Computed values

crystal, space group, case, functional, work function [eV]
ZrSiC₂, P6₃mc, "(112̄0) face, 4.9 Å slab", DFT (PBE), 3.5